First-principles data

According to rev-vdW-DF2//r²SCAN+rVV10, the reaction ethanedithiol → C2H5S2* + H* (by S-H scission; ethanedithiol = 1,2-ethanedithiol) on bare Ru(0001) (1.01 nm² cell) (remark: not checked against measurements) has a reaction energy from the separated reactants to the adsorbed products, with the surface annealed of -3.91 eV. At the optB88-vdW//rev-vdW-DF2 level, COOH* dissociation to CO* + OH* on CoSi₂(111)-Si (remark: not checked against measurements) shows a ΔE_r (each adsorbed species calculated separately) of -0.84 eV. According to optB88-vdW//rev-vdW-DF2, the reaction CH2NH* → CH2* + NH* on Si/Ti-terminated C54-TiSi2(131) (axes a < b < c) (remark: not checked against measurements) has a ΔE_r (each adsorbed species calculated separately) of -1.05 eV. According to RPBE//rev-vdW-DF2, decomposition of adsorbed SiH(CH₃)₂ to adsorbed SiHCH₃ and adsorbed CH₃ on the Ni(111) surface (remark: not checked against measurements) has a ΔE_r (each adsorbed species calculated separately) of 0.24 eV. According to optB88-vdW//r²SCAN+rVV10, the reaction C4H7O* → C3H7* + CO* at a full inhibitor layer of butanoic acid (bound by nPrCOOH → C4H7O* + O* + ½ H2; 3.9 per nm²) on clean Mo(110) (1.54 nm² cell) (remark: r2SCAN+rVV10 missed its lab check on layers' densities and losses; the products may lie far above their lowest places) has a ΔE_rxn to the adsorbed products of 1.33 eV. According to RPBE//rev-vdW-DF2, the reaction Al(CH3CH(CH2)CH3)3Cl* + TiCpCl2* → Al(CH3CH(CH2)CH3)2Cl* + Ti(CH3CH(CH2)CH3)CpCl2* on Al-terminated Al3Ti(110) (remark: this method puts whole depositions too far uphill) has a ΔE_r (each adsorbed species calculated separately) of 1.07 eV. At the rev-vdW-DF2 level, the reaction cyclo[CH(O)CHCHCHCH]* + O* → cyclo[CCHCH(O)CHCH]* + OH* on W(110) (remark: not checked against measurements) shows a ΔE_r (each adsorbed species calculated separately) of 1.10 eV. According to RPBE//rev-vdW-DF2, the reaction Al(C2H5)2(dmap)* → Al(C2H5)2* + dmap* on Al/Ni-terminated NiAl(110) (dmap: 1-dimethylamino-2-propoxide) (remark: this method puts whole depositions too far uphill) has a ΔE_r (each adsorbed species calculated separately) of 0.23 eV. According to r²SCAN+rVV10//rev-vdW-DF2, *HCOOH → *COOH + *H over Ir(111) (remark: not checked against measurements) has a ΔE_r (each adsorbed species calculated separately) of -0.87 eV. At the HSE06-D3(BJ)//r²SCAN+rVV10 level, the reaction Mo(CO)6 → Mo(CO)5* + CO on a-Si₃N₄ slab terminated by NH₂ (4.3 nm⁻²) and NH (4.3 nm⁻²) (1.16 nm² cell) (remark: not checked against measurements; its edge-sharing tetrahedra may be unusually reactive; one patch of a glass that a learned potential made; the slab has a lower form) shows a reaction energy from the separated reactants to the adsorbed products of -0.56 eV, an E(separated products) − E(separated reactants) of -0.20 eV and an energy cost of desorbing the volatile by-product of 0.35 eV. At the rev-vdW-DF2//r²SCAN+rVV10 level, the reaction MoCl4* + H2 → MoHCl3* + HCl on amorphous SiO₂ (4.1 OH per nm²) that has undergone O-H* + MoCl₅ → O-MoCl₄* + HCl (1.45 nm² cell) (remark: not checked against measurements; one patch of a glass that a learned potential made; the precursor's own reaction is doubtful; the slab has a lower form) shows an E(separated products) − E(separated reactants) of 1.07 eV. At the RPBE//rev-vdW-DF2 level, loss of one H atom from adsorbed CH₃CHCH to the surface, forming CH₂CHCH* and H*, on Al-terminated RuAl(100) (remark: not checked against measurements) shows a ΔE_r (each adsorbed species calculated separately) of 0.32 eV.